Neutral interstitial H (H_i) in Zr3TaC4 (#166) (32-atom host supercell) was studied in DFT-PBE, where its average DOS within approximately ±0.4 eV of the Fermi level equals 0.231 states/eV per atom. Within DFT-PBE, Ni replacing Si (Ni_Si) (next to 6 Co, 1 Pt and 6 Si) in Co3PtSi4 (#146) (x_Ni = 12.5%) is found to have an average DOS within approximately ±0.4 eV of the Fermi level of 0.565 states/eV per atom, a spin polarization near EF of -16.05 %, a net spin magnetic moment per cell of 1.327 μ_B and a largest local magnetic moment (spin contribution) of 0.217 μ_B. Within DFT (r2SCAN), Cd replacing Cu (Cd_Cu) in Pt3CuAl4 (#146) (1 of 4 replaced) is found to have an average DOS within approximately ±0.4 eV of the Fermi level of 0.239 states/eV per atom. ordered Zr0.5Ti0.5Te2 (#12) was studied in r2SCAN+rVV10, where its average DOS within approximately ±0.4 eV of the Fermi level equals 0.361 states/eV per atom. A neutral C-site vacancy (V_C) in TiNbCN (#123) (32-atom host supercell) was studied in DFT (r2SCAN), where its average DOS within approximately ±0.4 eV of the Fermi level equals 0.399 states/eV per atom. A neutral Ge-site vacancy (V_Ge) (next to 4 Ge) in ordered Sn0.25Ge0.75 (#156) (36-atom host supercell) was studied in DFT (r2SCAN), where its average DOS within approximately ±0.4 eV of the Fermi level equals 0.169 states/eV per atom. Within DFT (r2SCAN), a neutral Pd-site vacancy (V_Pd) in cubic Laves phase SrPd2 (#227) (24-atom host supercell) is found to have an average DOS within approximately ±0.4 eV of the Fermi level of 0.361 states/eV per atom. Within DFT-PBE, a neutral Ti-on-Hf antisite (Ti_Hf) in HfZrTiN3 (#44) (30-atom host supercell) is found to have an average DOS within approximately ±0.4 eV of the Fermi level of 0.409 states/eV per atom. NbWMo2S8 (#156) was studied in rev-vdW-DF2 (remark: doubtful), where its average DOS within approximately ±0.4 eV of the Fermi level equals 0.188 states/eV per atom. Within DFT-PBE, a neutral Nb-site vacancy (V_Nb) in a sheet of NbWS4 (36-atom host supercell) (remark: doubtful) is found to have an average DOS within approximately ±0.4 eV of the Fermi level of 0.510 states/eV per atom. Within DFT (LDA), Mg replacing Si (Mg_Si) (site 5 of 5) in Si7C (#38) (1 of 28 replaced) is found to have an average DOS within approximately ±0.4 eV of the Fermi level of 0.146 states/eV per atom. Within DFT-PBE, a neutral Al-site vacancy (V_Al) (next to 11 Al, 2 Cu, 1 Pt and 1 Ru) in RuPtCu2Al8 (#21) (36-atom host supercell) is found to have an average DOS within approximately ±0.4 eV of the Fermi level of 0.406 states/eV per atom. A neutral C-site vacancy (V_C) in Nb3CN2 (#38) (30-atom host supercell) was studied in DFT-PBE, where its average DOS within approximately ±0.4 eV of the Fermi level equals 0.358 states/eV per atom. Cd replacing Au (Cd_Au) in SrAuSi3 (#107) ((001) biaxial strain ε∥ = +0.75% (ordered-cell indexing), 1 of 9 sublattice sites) was studied in DFT-PBEsol, where its average DOS within approximately ±0.4 eV of the Fermi level equals 0.251 states/eV per atom. A neutral O-site vacancy (v_O) (site 4 of 4) in VNb2TaO8 (#35) (24-atom host supercell) was studied in DFT-PBEsol, where its average DOS within approximately ±0.4 eV of the Fermi level equals 0.452 states/eV per atom, its spin polarization near EF equals 29.06 %, its net spin magnetic moment per cell equals 5.792 μ_B and its largest local magnetic moment (spin contribution) equals 1.622 μ_B. Within DFT-PBE, neutral interstitial C (C_i) in fcc copper (27-atom host supercell) is found to have an average DOS within approximately ±0.4 eV of the Fermi level of 0.311 states/eV per atom. Within DFT-PBE, Li2MnCoAs2 (#115) (remark: doubtful) is found to have an average DOS within approximately ±0.4 eV of the Fermi level of 0.556 states/eV per atom, a spin polarization near EF of -4.02 % and a largest local magnetic moment (spin contribution) of 2.380 μ_B. S substituting for I (site 1 of 2) in Sc8P3I3 (P-1) (1 in 6) was studied in DFT (r2SCAN), where its average DOS within approximately ±0.4 eV of the Fermi level equals 0.637 states/eV per atom. A neutral Al-site vacancy (V_Al) in B2 IrAl (32-atom host supercell) was studied in DFT-PBEsol (remark: doubtful), where its average DOS within approximately ±0.4 eV of the Fermi level equals 0.136 states/eV per atom. Within GFN1-xTB (tight binding), 1T-titanium diselenide (ε_biaxial = -3.6%, strain plane (0001)) (remark: doubtful: it relaxed to a cell whose proportions differ from the given one's by over 8%) is found to have an average DOS within approximately ±0.4 eV of the Fermi level of 0.709 states/eV per atom. Within DFT (r2SCAN), Mo substituting for Nb in TaNbC2 (C2/m) (12.5% Mo) is found to have an average DOS within approximately ±0.4 eV of the Fermi level of 0.320 states/eV per atom. C replacing N (C_N) (1-fold site) in a sheet of BiMoN3 (x_C = 16.7%) was studied in DFT (LDA) (remark: doubtful), where its average DOS within approximately ±0.4 eV of the Fermi level equals 0.646 states/eV per atom. ordered Ta0.5Nb0.5SiC2 (#156) was studied in WC, where its average DOS within approximately ±0.4 eV of the Fermi level equals 0.367 states/eV per atom. A neutral H interstitial in ScTaCo2 (P4/mmm) (32-atom cell) was studied in DFT-PBE, where its average DOS within approximately ±0.4 eV of the Fermi level equals 0.829 states/eV per atom, its spin polarization near EF equals 17.22 %, its net spin magnetic moment per cell equals 14.35 μ_B and its largest local magnetic moment (spin contribution) equals 1.039 μ_B. Se replacing N (Se_N) (next to 2 Ga and 2 In) in In2GaN2As (#5) (1 of 10 replaced) was studied in DFT-PBEsol, where its average DOS within approximately ±0.4 eV of the Fermi level equals 0.128 states/eV per atom. Within WC, TaWCo4 (#187) is found to have an average DOS within approximately ±0.4 eV of the Fermi level of 1.452 states/eV per atom. Sn at a substitutional site (Sn_Nb) in niobium (#229) (1 of 32 replaced) was studied in DFT-PBE, where its average DOS within approximately ±0.4 eV of the Fermi level equals 1.246 states/eV per atom. B replacing C (B_C) (site 2 of 2) in Si2CGe (#156) (x_B = 12.5%) was studied in DFT-PBE, where its average DOS within approximately ±0.4 eV of the Fermi level equals 0.122 states/eV per atom. Within DFT (r2SCAN), a neutral Ir vacancy in hcp Ir (P63/mmc) (36-atom cell) is found to have an average DOS within approximately ±0.4 eV of the Fermi level of 1.167 states/eV per atom. Within DFT (r2SCAN), CoFe (#166) is found to have an average DOS within approximately ±0.4 eV of the Fermi level of 0.746 states/eV per atom, a spin polarization near EF of -66.69 % and a largest local magnetic moment (spin contribution) of 2.913 μ_B. Measurements on CoFe (Pm-3m) find an ordered moment of 2.9 μB (for Fe, ordered alloy, neutron diffraction and magnetometer). Within DFT (LDA), O replacing N (O_N) in V3GeN (#63) (1 of 6 replaced) is found to have an average DOS within approximately ±0.4 eV of the Fermi level of 0.800 states/eV per atom. Ta substituting for Zr in ZrGa3 (I4/mmm) (1 in 9) was studied in DFT (r2SCAN), where its average DOS within approximately ±0.4 eV of the Fermi level equals 0.254 states/eV per atom.